{"compound": "Cu(111) slab, initially bare, with S surface coverage of 6.1 atoms per square nanometre", "system": "reaction H2S(g) → S(surface) + H2(g), periodic surface cell, 0.66 nm² in area", "method": "r²SCAN+rVV10", "remark": "this method missed its lab check", "mean ΔE_rxn from zero up to this coverage [eV]": -1.38}
{"compound": "AlN(0001), with NH2 on three in four of the top Al atoms and NH3 on the rest, after replacing 6.0 NH2 per nm² by Br", "system": "reaction NH2(surface) + 1/2 Br2(g) → Br(surface) + 1/2 N2(g) + H2(g), 1.00 nm² cell", "method": "rev-vdW-DF2//r²SCAN+rVV10", "remark": "not checked against measurements; a rebuilt layer, which a real surface needn't reach; the polar slab has an unscreened field", "mean ΔE_rxn from zero up to this coverage [eV]": -0.21}
{"compound": "initially clean monoclinic HfO2(-111) with 6.9 O per nm² each replaced by 2 F", "system": "reaction O(surface) + F2(g) → 2 F(surface) + 1/2 O2(g), periodic surface cell, 1.31 nm² in area", "method": "RPBE//r²SCAN+rVV10", "remark": "not checked against measurements", "mean ΔE_rxn from zero up to this coverage [eV]": -4.38}
{"compound": "Si(110), with one H on each top Si atom, after replacing 9.6 H per nm² by F", "system": "reaction H(surface) + 1/2 F2(g) → F(surface) + 1/2 H2(g), 1.25 nm² cell", "method": "HSE06//r²SCAN+rVV10", "remark": "r2SCAN+rVV10 missed its lab check on metals", "mean ΔE_rxn from zero up to this coverage [eV]": -3.65}
{"compound": "Al(110) slab, initially bare, with F surface coverage of 8.9 atoms per square nanometre", "system": "reaction F(g) → F(surface), periodic surface cell, 0.90 nm² in area", "method": "RPBE//r²SCAN+rVV10", "remark": "r2SCAN+rVV10 missed its lab check; a rebuilt layer, which a real surface needn't reach", "mean ΔE_rxn from zero up to this coverage [eV]": -5.24}
{"compound": "rearranged model of NH2- and NH-bearing amorphous Si3N4 with Br replacing NH2 at an areal density of 2.6 nm⁻²", "system": "reaction NH2(surface) + HBr(g) → Br(surface) + NH3(g), periodic surface cell, 1.16 nm² in area", "method": "rev-vdW-DF2//r²SCAN+rVV10", "remark": "not checked against measurements; its edge-sharing tetrahedra may be unusually reactive; one patch of a glass that a learned potential made", "mean ΔE_rxn from zero up to this coverage [eV]": -0.35, "average ΔE of reaction over the coverage range from 1.7 per nm² to the present coverage [eV]": -0.18}
{"compound": "Br-covered RuAl(110) at a coverage of 1.0 Br atoms/nm², starting from the clean surface", "system": "reaction Br(g) → Br(surface), periodic surface cell, 1.00 nm² in area", "method": "RPBE//r²SCAN+rVV10", "remark": "r2SCAN+rVV10 missed its lab check; r2SCAN+rVV10's magnetism here may be an artefact", "mean ΔE_rxn from zero up to this coverage [eV]": -2.84}
{"compound": "Ir(100) slab, initially bare, with H surface coverage of 3.4 atoms per square nanometre", "system": "reaction 1/2 H2(g) → H(surface), periodic surface cell, 1.18 nm² in area", "method": "RPBE//r²SCAN+rVV10", "remark": "r2SCAN+rVV10 missed its lab check", "mean ΔE_rxn from zero up to this coverage [eV]": -0.52, "average ΔE of reaction over the coverage range from 0.9 per nm² to the present coverage [eV]": -0.53}
{"compound": "Ag(111) slab, initially bare, with Cl surface coverage of 20.8 atoms per square nanometre", "system": "reaction 1/2 Cl2(g) → Cl(surface), periodic surface cell, 0.86 nm² in area", "method": "RPBE//r²SCAN+rVV10", "remark": "r2SCAN+rVV10 missed its lab check; a rebuilt layer, which a real surface needn't reach", "mean ΔE_rxn from zero up to this coverage [eV]": -0.81, "average ΔE of reaction over the coverage range from 13.9 per nm² to the present coverage [eV]": -0.59}
{"compound": "Cl-covered NiAl(110) at a coverage of 1.1 Cl atoms/nm², starting from the clean surface", "system": "reaction Cl(g) → Cl(surface), periodic surface cell, 0.92 nm² in area", "method": "RPBE//r²SCAN+rVV10", "remark": "r2SCAN+rVV10 missed its lab check", "mean ΔE_rxn from zero up to this coverage [eV]": -2.70}
{"compound": "initially bare α-Al2O3(0001), after replacing 2.9 O per nm² by 2 F each", "system": "reaction O(surface) + 2 HF(g) → 2 F(surface) + H2O(g), 1.37 nm² cell", "method": "r²SCAN+rVV10", "remark": "not checked against measurements", "mean ΔE_rxn from zero up to this coverage [eV]": -2.96, "average ΔE of reaction over the coverage range from 0.7 per nm² to the present coverage [eV]": -3.07}
{"compound": "m-ZrO2(-111) with 4.5 bridging OH nm⁻², after Cl substitution of 0.8 OH nm⁻²", "system": "reaction OH(surface) + 1/2 Cl2(g) → Cl(surface) + 1/2 O2(g) + 1/2 H2(g), periodic surface cell, 1.33 nm² in area", "method": "r²SCAN+rVV10", "remark": "not checked against measurements", "mean ΔE_rxn from zero up to this coverage [eV]": 0.89}
{"compound": "initially bare Mo(100), after adsorbing 10.1 N per nm²", "system": "reaction N(g) → N(surface), 0.79 nm² cell", "method": "rev-vdW-DF2//r²SCAN+rVV10", "remark": "r2SCAN+rVV10 missed its lab check; a rebuilt layer, which a real surface needn't reach; r2SCAN+rVV10's magnetism here may be an artefact", "mean ΔE_rxn from zero up to this coverage [eV]": -7.20}
{"compound": "anatase TiO2(101) after O-to-F exchange of 7.8 O atoms/nm² (2 F per O removed), starting from the clean surface", "system": "reaction O(surface) + 2 HF(g) → 2 F(surface) + H2O(g), periodic surface cell, 1.16 nm² in area", "method": "HSE06//r²SCAN+rVV10", "remark": "not checked against measurements; a rebuilt layer, which a real surface needn't reach", "mean ΔE_rxn from zero up to this coverage [eV]": -1.09, "average ΔE of reaction over the coverage range from 5.2 per nm² to the present coverage [eV]": -0.68}
{"compound": "4H-SiC(0001), with one H on each top Si atom, after replacing 1.0 H per nm² by F", "system": "reaction H(surface) + HF(g) → F(surface) + H2(g), 0.98 nm² cell", "method": "HSE06//r²SCAN+rVV10", "remark": "r2SCAN+rVV10 missed its lab check on metals; on the hexagonally stacked one of this polytype's two terraces", "mean ΔE_rxn from zero up to this coverage [eV]": -1.17}
{"compound": "initially bare (10-10) surface of wurtzite ZnO, with 3.0 nm⁻² O each replaced by 2 Cl", "system": "reaction O(surface) + Cl2(g) → 2 Cl(surface) + 1/2 O2(g), periodic surface cell, 1.34 nm² in area", "method": "RPBE//r²SCAN+rVV10", "remark": "not checked against measurements; a rebuilt layer, which a real surface needn't reach", "mean ΔE_rxn from zero up to this coverage [eV]": -1.39}
{"compound": "initially bare InP(110), after adsorbing 2.0 HBr per nm²", "system": "reaction HBr(g) → HBr(surface, split or whole), 1.47 nm² cell", "method": "r²SCAN+rVV10", "remark": "this method missed its lab check on metals", "mean ΔE_rxn from zero up to this coverage [eV]": -1.87, "average ΔE of reaction over the coverage range from 0.7 per nm² to the present coverage [eV]": -1.94}
{"compound": "initially bare bixbyite In2O3(111), after replacing 3.4 O per nm² by 2 Cl each", "system": "reaction O(surface) + Cl2(g) → 2 Cl(surface) + 1/2 O2(g), 1.78 nm² cell", "method": "HSE06//r²SCAN+rVV10", "remark": "not checked against measurements; a rebuilt layer, which a real surface needn't reach", "mean ΔE_rxn from zero up to this coverage [eV]": -1.35}
{"compound": "initially clean (100) surface of TiN after 2.8 N per nm² have each been replaced by 3 F", "system": "reaction N(surface) + 3 HF(g) → 3 F(surface) + NH3(g), periodic surface cell, 0.71 nm² in area", "method": "rev-vdW-DF2//r²SCAN+rVV10", "remark": "not checked against measurements; a rebuilt layer, which a real surface needn't reach", "mean ΔE_rxn from zero up to this coverage [eV]": -2.95, "average ΔE of reaction over the coverage range from 1.4 per nm² to the present coverage [eV]": -2.84}
{"compound": "Ni(111) slab, initially bare, with Cl surface coverage of 1.6 atoms per square nanometre", "system": "reaction 1/2 Cl2(g) → Cl(surface), periodic surface cell, 0.62 nm² in area", "method": "r²SCAN+rVV10", "remark": "this method missed its lab check", "mean ΔE_rxn from zero up to this coverage [eV]": -2.56}
{"compound": "Ru(0001) precovered with 1/4 ML O in hcp hollow sites (2×2) after adsorption of 4.0 F atoms per nm²", "system": "reaction HF(g) → F(surface) + 1/2 H2(g), periodic surface cell, 1.01 nm² in area", "method": "RPBE//r²SCAN+rVV10", "remark": "r2SCAN+rVV10 missed its lab check", "mean ΔE_rxn from zero up to this coverage [eV]": 0.04}
{"compound": "originally adsorbate-free Ge(100) with buckled dimer rows in p(2×2) order, with 12.5 O nm⁻² added by adsorption", "system": "reaction H2O(g) → O(surface) + H2(g), periodic surface cell, 1.28 nm² in area", "method": "RPBE//r²SCAN+rVV10", "remark": "r2SCAN+rVV10 missed its lab check on metals; a rebuilt layer, which a real surface needn't reach", "mean ΔE_rxn from zero up to this coverage [eV]": 0.04}
{"compound": "HCl-adsorbed bixbyite Y2O3(111) (3.1 HCl/nm², initially bare)", "system": "reaction HCl(g) → HCl(surface, split or whole), periodic surface cell, 1.94 nm² in area", "method": "rev-vdW-DF2//r²SCAN+rVV10", "remark": "not checked against measurements; a rebuilt layer, which a real surface needn't reach", "mean ΔE_rxn from zero up to this coverage [eV]": -2.59, "average ΔE of reaction over the coverage range from 1.5 per nm² to the present coverage [eV]": -2.10}
{"compound": "Pt(111) slab, initially bare, with I surface coverage of 1.2 atoms per square nanometre", "system": "reaction 1/2 I2(g) → I(surface), periodic surface cell, 0.80 nm² in area", "method": "RPBE//r²SCAN+rVV10", "remark": "r2SCAN+rVV10 missed its lab check; r2SCAN+rVV10's magnetism here may be an artefact", "mean ΔE_rxn from zero up to this coverage [eV]": -1.17}
{"compound": "α-quartz SiO2(0001) with 9.7 geminal silanols per nm², after adsorbing 0.7 HF per nm²", "system": "reaction HF(g) → HF(surface, split or whole), 1.44 nm² cell", "method": "RPBE//r²SCAN+rVV10", "remark": "not checked against measurements", "mean ΔE_rxn from zero up to this coverage [eV]": -0.49}
{"compound": "Rh(100) slab, initially bare, with O surface coverage of 3.5 atoms per square nanometre", "system": "reaction 1/2 O2(g) → O(surface), periodic surface cell, 1.15 nm² in area", "method": "r²SCAN+rVV10", "remark": "this method missed its lab check; its electronic state is in doubt", "mean ΔE_rxn from zero up to this coverage [eV]": -2.33, "average ΔE of reaction over the coverage range from 0.9 per nm² to the present coverage [eV]": -2.34}
{"compound": "initially bare Si0.5Ge0.5(100), with buckled dimers (p(2×2)), after adsorbing 4.9 Br per nm²", "system": "reaction 1/2 Br2(g) → Br(surface), 1.23 nm² cell", "method": "(RPA+rSE)@PBEsol//r²SCAN+rVV10", "remark": "r2SCAN+rVV10 missed its lab check on metals; one random arrangement of the alloy", "mean ΔE_rxn from zero up to this coverage [eV]": -2.15}
{"compound": "Pd(110) slab, initially bare, with Cl surface coverage of 1.2 atoms per square nanometre", "system": "reaction 1/2 Cl2(g) → Cl(surface), periodic surface cell, 0.86 nm² in area", "method": "rev-vdW-DF2//r²SCAN+rVV10", "remark": "r2SCAN+rVV10 missed its lab check; its electronic state is in doubt; r2SCAN+rVV10's magnetism here may be an artefact", "mean ΔE_rxn from zero up to this coverage [eV]": -1.96}